Q: What does r2SCAN meta-GGA give for interstitial Br (Br$_{\mathrm{i}}$) diffusion in zincblende BAs (path: the lowest for long-range travel, charge -1) (remark: a rival form or path lies close; not checked against measurements)?
A: The migration barrier at a hydrostatic volume change of -1.5% is 1.006 eV, the migration barrier at a hydrostatic volume change of +1.5% is 1.014 eV, the migration barrier at -2% biaxial strain in the (001) plane in the most favourable orientation is 0.852 eV, the migration barrier at +2% biaxial strain in the (001) plane in the most favourable orientation is 0.961 eV, the migration barrier at -1% strain under uniaxial stress along [110] in the most favourable orientation is 1.008 eV and the migration barrier at +1% strain under uniaxial stress along [110] in the most favourable orientation is 1.119 eV.